Calculated properties

hydroxylated low-cristobalite SiO₂(101) with 4.9 non-geminal silanols per nm², etch step (*O)3SiF + HCl(g) → (*O)2SiClF + *OH (HCl breaking the Si-O back bond), 1.63 nm² supercell / rev-vdW-DF2//r2SCAN+rVV10 (remark: not checked against measurements) / E_ads before reaction (negative = bound) -0.46 eV / product energy with respect to the separated reactants 0.87 eV / reaction energy from the separated reactants to the product, at the best site found 0.13 eV
(2×1) Si(100) with Cl on every dimer atom, one each, etch step Cl(g) → Cl (on its neighbour Si), with the surface's Ge-Si (the named bond) parted (the first reaction of Cl• near the Ge-Si dimer bond of (*Si)2(*SiCl)GeCl; Ge in place of the reacting Si atom), 1.18 nm² supercell / HSE06-D3(BJ)//r2SCAN+rVV10 (remark: not checked against measurements; without the halogen atom's spin-orbit coupling) / E_ads before reaction (negative = bound) -0.29 eV
bare α-Al2O3(0001), ligand transfer O* + NbCl5 → O-NbCl4* + Cl*, which hands Cl to a top Al atom (originally bonded to 3 O), 1.37 nm² cell / HSE06-D3(BJ)//r2SCAN+rVV10 (remark: not checked against measurements) / E_ads before reaction (negative = bound) -3.29 eV / product energy with respect to the separated reactants -3.80 eV / reaction energy from the separated reactants to the product, at the best site found -4.33 eV
clean Si(001)-2×1, with its top two layers of Ge, reaction Ge2H6(g) → GeH3* + GeH3* (dissociative adsorption; the two halves go to facing atoms of two dimer rows) at whichever two nearby dimer atoms give the lowest path (bare Ge and bare Ge), 2.36 nm² cell / r2SCAN+rVV10 (remark: not checked against measurements) / E_ads before reaction (negative = bound) -0.62 eV / E_rxn (product vs. separated reactants) -1.43 eV / reaction energy at the most stable site found, from separated reactants to product -1.95 eV
clean 2×1 surface of pseudomorphic Si₀.₂₅Ge₀.₇₅(001) with the Si in-plane lattice parameter (in-plane strain −3.0%), reaction BH3(g) → BH2* + H* (dissociative adsorption) at the two atoms of one dimer (bare Si and bare Si), 2.36 nm² supercell / r2SCAN+rVV10 (remark: not checked against measurements; one random arrangement of the alloy) / E_ads before reaction (negative = bound) -2.11 eV / E_rxn (product vs. separated reactants) -2.07 eV
β-Si₃N₄(0001) passivated by 6.0 NH₂ and 6.0 NH per nm², etch step (*N)2(*NH)Si(NH2) + HF(g) → (*N)2SiF(NH2)···*NH2 (HF adding across the Si-N back bond (to *NH), with a neighbouring group of the surface as the proton's relay), 1.50 nm² supercell / rev-vdW-DF2//r2SCAN+rVV10 (remark: not checked against measurements) / E_ads before reaction (negative = bound) -0.73 eV / product energy with respect to the separated reactants 0.33 eV
clean m-HfO₂(-111), ligand transfer O* + Hacac → O-H* + acac*, which hands acac to a top Hf atom (originally bonded to 6 O), 1.31 nm² supercell / HSE06-D3(BJ)//r2SCAN+rVV10 (remark: not checked against measurements) / E_ads before reaction (negative = bound) -1.73 eV / product energy with respect to the separated reactants -2.63 eV / reaction energy (from the separated reactants to the product, in the surface's lowest form found) -2.82 eV
otherwise H-terminated Ge(110), reaction Si4H10(g) → Si2H5* + Si2H5* (dissociative adsorption) at two bonded surface atoms (bare Ge and bare Ge), 1.36 nm² supercell / rev-vdW-DF2//r2SCAN+rVV10 (remark: not checked against measurements) / E_ads before reaction (negative = bound) -0.56 eV / E_rxn (product vs. separated reactants) -1.65 eV
hydroxylated wurtzite ZnO(0001), with 5.6 bridging OH per nm², reaction O-H* + ZrCp(NMe2)3 → O-Zr(C5H5)(NMe2)2* + HNMe2 (first ligand exchange), 1.08 nm² cell / rev-vdW-DF2//r2SCAN+rVV10 (remark: not checked against measurements; the polar slab has an unscreened field) / E_ads before reaction (negative = bound) -1.93 eV / reaction energy for the lowest-energy site found, between separated reactants and separated products -2.80 eV
fluorinated bixbyite In₂O₃(111) with 3.4 F/nm², ligand transfer F* + SOCl2 → Cl* + SOFCl, which hands Cl to a top In atom (originally bonded to 3 O and 3 F), 1.78 nm² supercell / HSE06-D3(BJ)//r2SCAN+rVV10 (remark: not checked against measurements) / E_ads before reaction (negative = bound) -0.95 eV / energy of reaction from the isolated reactants to the adsorbed products, without desorption 0.17 eV / reaction energy from the separated reactants to the separated products, in the surface's lowest form found -0.59 eV
stepped (0001) surface of 4H-SiC (bilayer step height), all other surface sites capped by H, reaction B(CH3)3(g) → B(CH3)2* + CH3* (dissociative adsorption; B(CH3)2 goes to the C atom and CH3 to the Si atom) at an atom of a step's edge and a top atom bonded to it (bare C and bare Si), 2.62 nm² supercell / r2SCAN+rVV10 (remark: not checked against measurements) / E_ads before reaction (negative = bound) -0.49 eV / E_rxn (product vs. separated reactants) -2.49 eV
bare monoclinic ZrO2(-111), etch step *ZrF2 + *O + HF(g) → *ZrF2-F + *O-H (HF splitting its H-F bond; once the site has reacted with 2 HF), 1.33 nm² cell / rev-vdW-DF2//r2SCAN+rVV10 (remark: not checked against measurements) / E_ads before reaction (negative = bound) -0.86 eV